DFT results

We ran DFT (r2SCAN) on strontium metaphosphate (SrP2O6) [P2_1] and found that its electron effective mass along b is 0.48 m0, its electron mass 15° off the a-axis is 0.53 m0 and its electron mass 15° off the ab-plane normal is 0.54 m0. When the Ba-Ca-Au-Zn compound Ba3Ca2Au4Zn2 [P-3m1] is calculated with DFT (r2SCAN), the ε2^inter(3 eV) is 2.7 and the ε2^inter(5 eV) is 5.9.